Sn3Ge (space group P-4m2)
functional: PBEsol+SOC
Drude plasma energy: 1.5 eV
vF,rms: 0.62 ×10⁶ m/s
logarithmic average phonon frequency ω_log: 10 meV
Allen–Dynes root-mean-square phonon frequency ω2: 17 meV
λ⟨ω²⟩: 15 meV²
λ-weighted median phonon energy: 15 meV

Ba2Ta2O7 (space group Imma), holes in the valence band
functional: HSE06+SOC
thermopower at 300 K for a doping level of 1e+18 cm⁻³: 667 μV K⁻¹
thermopower at 300 K for a doping level of 1e+19 cm⁻³: 469 μV K⁻¹
thermopower at 300 K for a doping level of 1e+20 cm⁻³: 276 μV K⁻¹
thermopower at 300 K for a doping level of 1e+21 cm⁻³: 103 μV K⁻¹